DFT results

HSE06+D3 predicts that a 2D form of Sb6Se2Te7 in Cm, no. 8 (2 ML) (remark: doubtful) has an electron affinity of 4.2 eV.
PBEsol gives a (010)-oriented surface of thallium copper titanium telluride TlCuTiTe3 in P2_1/m, no. 11 (3.9 Å thick film) an electron affinity of 4.5 eV.
TM gives a (010)-oriented surface of francium lithium arsenide FrLi2As in Pmmn, no. 59 (7.0 Å thick film) an electron affinity of 2.1 eV.
r²SCAN+rVV10 predicts that a sheet of MgMn2O8 in P-3m1 (1 layer) has an electron affinity of 6.6 eV.
PBEsol+D3(BJ) gives a 2D form of 2H-SnS2 in P-3m1, no. 164 (5 ML) an electron affinity of 5.3 eV. When SnS2 (P-3m1) is measured, the electron affinity is 4.16 eV (single crystal, 300 K, slight surface contamination, possible band bending, XPS and IPES).
vdW-DF-cx predicts that a (001)-oriented surface of scandium silver selenide ScAgSe2 in P2_12_12_1, no. 19 (13.1 Å thick film) has an electron affinity of 4.9 eV.
HISS+SOC predicts that a sheet of CdSbI in P21/m (1 layer) has an electron affinity of 4.6 eV.
r²SCAN+D4 gives the (010) surface of Cs2Cd2OSe2 in C2/m (10.8 Å film) an electron affinity of 2.5 eV.
r²SCAN+D3(BJ) predicts that a 2D form of platinum telluride PtTe2 in C2/m, no. 12 (2 ML) has an electron affinity of 4.4 eV.
PBEsol predicts that the (100) surface of BaSF in C2/m (11.7 Å film) has an electron affinity of 1.2 eV.
r2SCAN predicts that the (010) surface of ZnInGeAs3 in Cm (8.2 Å film) has an electron affinity of 4.4 eV.
HSE06 predicts that a (11-20)-oriented surface of yttrium indium selenide YInSe3 in R3c, no. 161 (14.1 Å thick film) has an electron affinity of 4.7 eV.
PBEsol+D3 predicts that a (100) surface slab of cadmium mercury telluride Cd2HgTe3 (~14 Å slab cut parallel to {11-20} of the hexagonal parent structure, with S occupying the outermost Te sites) has an electron affinity of 4.4 eV.
r²SCAN+D3(BJ)-ATM predicts that an InAl3P3As(010) slab in Cm, no. 8 (4.0 Å thick film) has an electron affinity of 3.6 eV.
HSE06 gives a BaTeS3(001) slab in Pnma, no. 62 (5.5 Å thick film) an electron affinity of 2.4 eV.
HSE06 predicts that the (11-20) surface of B3P2As in P3m1 (8.1 Å film) has an electron affinity of 4.7 eV.
r²SCAN+D3(BJ)-ATM gives a (010)-oriented surface of indium gallium sulfide InGaS2 in P2_1/m, no. 11 (11.0 Å thick film) an electron affinity of 3.6 eV.
PBEsol predicts that the (10-10) surface of Pb3CdS2Se2 in R-3m (6.0 Å film) has an electron affinity of 4.6 eV.
LDA gives a sheet of AgBSe2 an electron affinity of 4.3 eV.
PBEsol predicts that a sheet of BiSbSeTe2 (remark: doubtful) has an electron affinity of 4.4 eV.
HISS predicts that a K2CdGeSe4(100) slab in I-42m, no. 121 (11.9 Å thick film) has an electron affinity of 3.3 eV.
LDA predicts that a 2D form of Hf5SSe8Te in Cm, no. 8 (2 ML) has an electron affinity of 5.3 eV.
optB88-vdW predicts that a (11-20)-oriented surface of zinc molybdenum nitride ZnMoN2 in P6_3mc, no. 186 (4.3 Å thick film) has an electron affinity of 4.9 eV.
HSE06 gives the (010) surface of InSb3Se6 in P21/m (4.1 Å film) an electron affinity of 3.6 eV.